Simulation summary

Crystal & Space group & Case & Functional & Result \\
\hline
scheelite-type NaO$_{4}$I & - & (001)-oriented surface, 5.9 Å film & DFT-r2SCAN & ionization potential (IP) 8.66 eV \\
AlGa$_{4}$As$_{5}$ & I$\bar{4}$, no. 82 & (100)-oriented surface, 9.1 Å film & DFT-PBE & mean distance to the closest neighbouring atom 2.521 Å; geometric slab thickness excluding atomic radii 8.957 Å; shortest interatomic distance d$_{min}$ 2.468 Å \\
Si$_{3}$AsP$_{2}$ & - & ultrathin sheet & r2SCAN+D3(BJ) & ionization potential (IP) 5.81 eV \\
Pb$_{3}$C$_{2}$Ge & P3m1, no. 156 & (11$\bar{2}$0)-oriented surface, 4.0 Å film & DFT (LDA) & ionization potential (IP) 4.77 eV \\